Computed values

BaPdBi in P-6m2; DFT-r2SCAN; shear modulus: 17 GPa; Young's modulus: 45 GPa
Li4AlTiSi2O8(PO4) in Cc; DFT-r2SCAN; energy of formation: -2.8 eV/atom